According to LDA, Cs2TlBiCl6 [Fm-3m] (constrained to the Cs2TlBiBr6 lattice) has a theoretical energy gap of 2.51 eV.

According to PBEsol, Fe2Pt3Ni3 [P-4m2] (-1% equibiaxial strain in (001)) has a relative change in the (001) interplanar spacing of 1.113 %.